When beta-B4MnO7 is calculated with r2SCAN+U (remark: without LO-TO splitting), the highest optical phonon frequency at Γ is 1195 1/cm. We ran r2SCAN+rVV10 on Cs2PuO2Cl4 (C2/m) (remark: without LO-TO splitting) and found that its highest optical phonon frequency at Γ is 941 1/cm. When NASICON-type NaO12P3Sn2 (R-3) is calculated with DFT (r2SCAN) (remark: without LO-TO splitting), the highest optical phonon frequency at Γ is 1217 1/cm. We ran DFT (r2SCAN) on GaO3Rb3 (C2/m) (remark: without LO-TO splitting) and found that its highest optical phonon frequency at Γ is 632 1/cm. When Na4S4Sn (P-42_1c) is calculated with DFT (r2SCAN) (remark: without LO-TO splitting), the highest optical phonon frequency at Γ is 347 1/cm. We ran r2SCAN+rVV10 on As2BeK2Rb2 (R-3m) (remark: without LO-TO splitting) and found that its highest optical phonon frequency at Γ is 797 1/cm. We ran r2SCAN+rVV10 on ZnGeF4 (C2/c) (remark: without LO-TO splitting) and found that its highest optical phonon frequency at Γ is 555 1/cm. When CrCuO6Te (P4_2nm) is calculated with PBEsol+U (remark: has imaginary modes; without LO-TO splitting), the highest optical phonon frequency at Γ is 743 1/cm. When BaCo2(PO4)2·H2O (C2) is calculated with r2SCAN+U (remark: has imaginary modes; without LO-TO splitting), the highest optical phonon frequency at Γ is 3671 1/cm. When SZr2 (Pnnm) is calculated with DFT (r2SCAN) (remark: without LO-TO splitting), the highest optical phonon frequency at Γ is 332 1/cm. When Sr2Ag2NiO2Se2 (I4/mmm) is calculated with DFT (r2SCAN) (remark: has imaginary modes; without LO-TO splitting), the highest optical phonon frequency at Γ is 445 1/cm. We ran DFT (r2SCAN) on Mg3Mo2Al18 (Fd-3m) (remark: without LO-TO splitting) and found that its highest optical phonon frequency at Γ is 423 1/cm. We ran r2SCAN+U on Sr4CoRe2O12 (R-3m) (remark: has imaginary modes; without LO-TO splitting) and found that its highest optical phonon frequency at Γ is 861 1/cm. We ran r2SCAN+U on CrO7P2Zn (P-1) (remark: without LO-TO splitting) and found that its highest optical phonon frequency at Γ is 1177 1/cm. We ran DFT (r2SCAN) on coldwellite (Ag2Pd3S) (remark: without LO-TO splitting) and found that its highest optical phonon frequency at Γ is 396 1/cm. When CrO9P3 (P2_1/c) is calculated with r2SCAN+U (remark: without LO-TO splitting), the highest optical phonon frequency at Γ is 1331 1/cm.